Computed values

Within PET-OMAD-S (machine-learned potential), In4PN2Sb (P-4m2) is found to have a mean atomic volume of 21.8 Å³/atom.
Within PBEsol, SnGeSi (P3m1) (+1% equibiaxial strain in (0001)) is found to have a mean atomic volume of 25.9 Å³/atom.
Within MS1, NaLi2BrI2 (I4/mmm) is found to have a mean atomic volume of 27.4 Å³/atom.
Al2BiSbTe4 (P2/m) (P = 1 GPa) was studied in TM, where its mean atomic volume equals 26.2 Å³/atom.
Within BEEF-vdW, NbTa2Mo3 (Amm2) is found to have a mean atomic volume of 17.0 Å³/atom.
Within PET-MAD-S 1.6 (machine-learned potential), SrRu2O6 (P-31m) (-0.8% equibiaxial strain in (10-10)) is found to have a mean atomic volume of 13.5 Å³/atom.
Within rVV10, LiH4WNS4 (I-4) is found to have a mean atomic volume of 16.9 Å³/atom.
FrCsRhF5 (Pmmm) was studied in HSEsol, where its mean atomic volume equals 21.9 Å³/atom.
Within r²SCAN, LuScB2O6 (R-3) is found to have a mean atomic volume of 10.6 Å³/atom.
Within GFN1-xTB (tight binding), Ge3Si2C (P3m1) (-1% equibiaxial strain in (10-10)) is found to have a mean atomic volume of 19.9 Å³/atom.
Within rev-vdW-DF2, CaYbCo4Ge4 (Cmmm) is found to have a mean atomic volume of 15.9 Å³/atom.
Within PET-OMat-S (machine-learned potential), Cd2PbZnSTe3 (Amm2) is found to have a mean atomic volume of 31.6 Å³/atom.
Rh3CuAl4 (P4/mmm) was studied in LAK, where its mean atomic volume equals 13.5 Å³/atom.
Within MACE-MPA-0 (machine-learned potential), Ge2HfO4 (P42/mbc) is found to have a mean atomic volume of 16.5 Å³/atom.
Within r²SCAN, ordered In0.75Ga0.25P0.75As0.25 (Amm2) (+3% equibiaxial strain in (001)) is found to have a mean atomic volume of 25.7 Å³/atom.
Within HSE06, ordered GaAs0.8Sb0.2 (Cm) is found to have a mean atomic volume of 24.1 Å³/atom.